## Si0.5Ge0.5(100) with OH bonded to each dimer's Si and H bonded to its Ge, alternating from side to side along the dimer row, band of the torsion of OH bonded to Si (2 modes per cell) at the reacting site after the step O-H* + MoO2Cl2 → O-MoO2Cl* + HCl, 1.2 nm² cell
rev-vdW-DF2 results
remark: not checked against measurements; one random arrangement of the alloy; the product may have lower forms
infrared intensity per cell for polarization perpendicular to the surface: 13 km/mol